DFT results

We ran HSE06 on r2SCAN geometries on an In atom (bonded to 6 O; 3.28 Å from the defect) at interstitial H (charge +1; as a hydroxyl; nearest metals Ga at 2.4 Å, In at 2.6 Å, In at 2.8 Å, Zn at 2.9 Å and Ga at 3.1 Å) in InGaZnO4 (amorphous, quench rate = 270 K/ps) (remark: such values missed their lab check, which had only other elements; a learned potential made the glass) and found that its C_Q (e²qQ/h) of ¹¹⁵In is 166 MHz. We ran HSE06-D3(BJ)//r2SCAN+rVV10 on the reaction O-Hf(NEtMe)3* + MeNH2 → O-Hf(NHMe)(NEtMe)2* + HNEtMe (co-reactant's ligand exchange; following O-H* + Hf(NEtMe)4 → O-Hf(NEtMe)3* + HNEtMe; the grafted Hf is bonded to one O and one OH of the surface) on OH-terminated α-cristobalite SiO2(101), 4.9 single SiOH/nm² (1.63 nm² slab cell) (remark: r2SCAN+rVV10 missed its lab check on barriers; a barrierless path may exist; a lower path may exist) and found that its transition-state energy relative to the adsorbed state is 1.09 eV and its relative energy of the transition state (zero = separated reactants) is 0.28 eV.